When θ-tantalum nitride is calculated with DFT (PBEsol), the C33 is 858.1 GPa and the C44 is 255.3 GPa.
Measurements on AlP (F-43m) find a microindentation hardness of 5.5 GPa. When wurtzite aluminum phosphide (P63mc) is calculated with DFT (PBEsol), the C33 is 171.8 GPa, the C44 is 35.92 GPa, the Voigt-Reuss-Hill Poisson ratio ν_VRH is 0.283, the Vickers hardness predicted by an empirical model is 6.656 GPa, the polycrystalline longitudinal elastic wave velocity vl is 7.872 km s⁻¹ and the speed of sound (shear waves, polycrystal) is 4.330 km s⁻¹.
We ran vdW-DF-cx on trigonal ReSSe (P-3m1) and found that its C33 is 70.71 GPa, its C44 is 16.34 GPa and its Voigt-Reuss-Hill Poisson ratio ν_VRH is 0.272.
We ran DFT (PBEsol) on hexagonal tungsten mononitride (P63/mmc) and found that its C33 is 823.1 GPa and its C44 is 241.8 GPa.
When trigonal HfS4Sn (P-3m1) is calculated with rev-vdW-DF2, the C33 is 40.23 GPa, the C44 is 11.29 GPa and the Voigt-Reuss-Hill Poisson ratio ν_VRH is 0.237.
When Cs3AgO (P63/mmc) is calculated with DFT (PBEsol), the C33 is 26.45 GPa, the C44 is 1.65 GPa, the Voigt-Reuss-Hill Poisson ratio ν_VRH is 0.285, the polycrystalline longitudinal elastic wave velocity vl is 1.715 km s⁻¹, the speed of sound (shear waves, polycrystal) is 0.941 km s⁻¹ and the Debye temperature ΘD from the average sound velocity is 92.43 K.
We ran WC on rhombohedral MgN2Zr (R-3m) and found that its C33 is 339.8 GPa, its C44 is 100.8 GPa, its Voigt-Reuss-Hill Poisson ratio ν_VRH is 0.208, its polycrystalline longitudinal elastic wave velocity vl is 8.335 km s⁻¹, its speed of sound (shear waves, polycrystal) is 5.063 km s⁻¹ and its Debye temperature ΘD from the average sound velocity is 738.4 K.
We ran rev-vdW-DF2 on HfSSe (R3m) and found that its C33 is 34.85 GPa, its C44 is 6.30 GPa and its Voigt-Reuss-Hill Poisson ratio ν_VRH is 0.282.
When PtSeTe (P3m1) is calculated with DFT-LDA, the C33 is 74.53 GPa and the C44 is 41.20 GPa.
When Sc2PbSnO6 (R-3) is calculated with DFT (PBE), the C33 is 202.2 GPa, the C44 is 45.19 GPa, the Voigt-Reuss-Hill Poisson ratio ν_VRH is 0.300, the polycrystalline longitudinal elastic wave velocity vl is 5.822 km s⁻¹, the speed of sound (shear waves, polycrystal) is 3.113 km s⁻¹ and the Debye temperature ΘD from the average sound velocity is 423.8 K.
When beta-tin nitride is calculated with DFT-LDA, the C33 is 293.6 GPa and the C44 is 41.39 GPa.
When InBi (P4/nmm) is calculated with PBE+D3(BJ), the C33 is 47.55 GPa and the C44 is 32.36 GPa.
When tetragonal Al2InN4Sc (P-42m) is calculated with DFT (PBEsol), the C33 is 241.0 GPa, the C44 is 91.17 GPa, the Voigt-Reuss-Hill Poisson ratio ν_VRH is 0.319, the polycrystalline longitudinal elastic wave velocity vl is 7.620 km s⁻¹, the speed of sound (shear waves, polycrystal) is 3.926 km s⁻¹ and the Debye temperature ΘD from the average sound velocity is 564.0 K.
We ran DFT-LDA on tetragonal bismuth oxyiodide (P4/nmm) and found that its C33 is 30.70 GPa, its C44 is 13.63 GPa and its Voigt-Reuss-Hill Poisson ratio ν_VRH is 0.251.
We ran DFT (PBEsol) on trigonal AlGaP2 (P3m1) (in the unit cell of GaAlAs2) and found that its C33 is 126.2 GPa, its C44 is 37.63 GPa, its Voigt-Reuss-Hill Poisson ratio ν_VRH is 0.156, its polycrystalline longitudinal elastic wave velocity vl is 6.119 km s⁻¹, its speed of sound (shear waves, polycrystal) is 3.908 km s⁻¹ and its Debye temperature ΘD from the average sound velocity is 450.8 K.
When tetragonal Al5As2P2Sb (I-4m2) is calculated with DFT-LDA, the C33 is 110.1 GPa, the C44 is 50.88 GPa, the Voigt-Reuss-Hill Poisson ratio ν_VRH is 0.276, the Vickers hardness predicted by an empirical model is 6.034 GPa, the polycrystalline longitudinal elastic wave velocity vl is 6.127 km s⁻¹ and the speed of sound (shear waves, polycrystal) is 3.410 km s⁻¹.
We ran GFN1-xTB (tight binding) on ZrMoS4 (P-6m2) (remark: doubtful: it relaxed to a cell whose proportions differ from the given one's by over 8%) and found that its C33 is 75.83 GPa and its C44 is 7.35 GPa.
When hexagonal CsLiS (P63/mmc) is calculated with DFT (PBEsol), the C33 is 51.00 GPa, the C44 is 16.09 GPa, the Voigt-Reuss-Hill Poisson ratio ν_VRH is 0.231, the polycrystalline longitudinal elastic wave velocity vl is 3.740 km s⁻¹, the speed of sound (shear waves, polycrystal) is 2.212 km s⁻¹ and the Debye temperature ΘD from the average sound velocity is 243.2 K.
In experiments on AlN (P63mc), the C33 is 395 GPa (wurtzite), the C44 is 125 GPa (wurtzite, 298 K), the Poisson's ratio is 0.25 (ceramic, hot-pressed), the Vickers hardness is 12 GPa (ceramic, hot-pressed), the longitudinal speed of sound is 10.4 km/s and the transverse speed of sound is 6.333 km/s (wurtzite). We ran DFT-LDA on wurtzite aluminum nitride and found that its C33 is 373.3 GPa, its C44 is 114.7 GPa, its Voigt-Reuss-Hill Poisson ratio ν_VRH is 0.250, its Vickers hardness predicted by an empirical model is 18.62 GPa, its polycrystalline longitudinal elastic wave velocity vl is 10.53 km s⁻¹ and its speed of sound (shear waves, polycrystal) is 6.082 km s⁻¹.
When 1T-HfSe2 (P-3m1) is calculated with PBE+D3(BJ), the C33 is 46.50 GPa and the C44 is 14.46 GPa.
When Zn2HfSnO6 (R3) is calculated with DFT (PBEsol), the C33 is 252.7 GPa, the C44 is 76.53 GPa, the Voigt-Reuss-Hill Poisson ratio ν_VRH is 0.313, the polycrystalline longitudinal elastic wave velocity vl is 6.157 km s⁻¹, the speed of sound (shear waves, polycrystal) is 3.211 km s⁻¹ and the Debye temperature ΘD from the average sound velocity is 475.5 K.
We ran r2SCAN meta-GGA on tetragonal platinum(II) sulfide (P42/mmc) and found that its C33 is 322.6 GPa, its C44 is 28.86 GPa, its Voigt-Reuss-Hill Poisson ratio ν_VRH is 0.386, its polycrystalline longitudinal elastic wave velocity vl is 4.350 km s⁻¹, its speed of sound (shear waves, polycrystal) is 1.877 km s⁻¹ and its Debye temperature ΘD from the average sound velocity is 238.0 K.
We ran DFT (PBE) on rhombohedral AlGaIn2O6 (R3) and found that its C33 is 258.5 GPa, its C44 is 67.36 GPa, its Voigt-Reuss-Hill Poisson ratio ν_VRH is 0.311, its polycrystalline longitudinal elastic wave velocity vl is 6.709 km s⁻¹, its speed of sound (shear waves, polycrystal) is 3.516 km s⁻¹ and its Debye temperature ΘD from the average sound velocity is 520.8 K.
In experiments on ZnS (phase not stated), the Poisson's ratio is 0.29 (FLIR grade). We ran DFT (PBEsol) on tetragonal zinc sulfide (P42/mnm) and found that its C33 is 138.5 GPa, its C44 is 26.37 GPa and its Voigt-Reuss-Hill Poisson ratio ν_VRH is 0.390.
We ran GFN1-xTB (tight binding) on tetragonal Ge7Pb (I-42m) and found that its C33 is 93.65 GPa and its C44 is 34.64 GPa.
When Cu2ScGaO4 (P-3m1) is calculated with DFT (PBEsol), the C33 is 440.7 GPa and the C44 is 22.92 GPa.
We ran PBE+D3(BJ) on trigonal S4SnTi (P3m1) and found that its C33 is 39.94 GPa, its C44 is 8.15 GPa and its Voigt-Reuss-Hill Poisson ratio ν_VRH is 0.257.
Experiment gives WO3 (phase not stated) a Debye temperature of 380 K (1 to 55 K, calorimetric, heat capacity). When hexagonal tungsten trioxide (P6/mmm) is calculated with DFT-LDA, the C33 is 630.1 GPa, the C44 is 60.23 GPa, the Voigt-Reuss-Hill Poisson ratio ν_VRH is 0.241, the polycrystalline longitudinal elastic wave velocity vl is 7.381 km s⁻¹, the speed of sound (shear waves, polycrystal) is 4.310 km s⁻¹ and the Debye temperature ΘD from the average sound velocity is 579.5 K.
When tetragonal PtSn2Y (P4/mmm) is calculated with DFT (PBE), the C33 is 115.3 GPa, the C44 is 31.15 GPa, the Voigt-Reuss-Hill Poisson ratio ν_VRH is 0.370, the polycrystalline longitudinal elastic wave velocity vl is 3.508 km s⁻¹, the speed of sound (shear waves, polycrystal) is 1.591 km s⁻¹ and the Debye temperature ΘD from the average sound velocity is 188.9 K.
We ran DFT (PBE) on tetragonal GaN3Sc2 (I4/mmm) (in the unit cell of Sc2AlN3) and found that its C33 is 408.9 GPa and its C44 is 156.7 GPa.
We ran r²SCAN+rVV10 on rhombohedral BaHgO2 (R-3m) and found that its C33 is 147.0 GPa, its C44 is 2.24 GPa, its Voigt-Reuss-Hill Poisson ratio ν_VRH is 0.423, its polycrystalline longitudinal elastic wave velocity vl is 3.181 km s⁻¹, its speed of sound (shear waves, polycrystal) is 1.160 km s⁻¹ and its Debye temperature ΘD from the average sound velocity is 137.1 K.
We ran DFT-LDA on rhombohedral InO3Sc (R3c) and found that its C33 is 240.8 GPa, its C44 is 75.32 GPa, its Voigt-Reuss-Hill Poisson ratio ν_VRH is 0.327, its polycrystalline longitudinal elastic wave velocity vl is 7.039 km s⁻¹, its speed of sound (shear waves, polycrystal) is 3.571 km s⁻¹ and its Debye temperature ΘD from the average sound velocity is 522.1 K.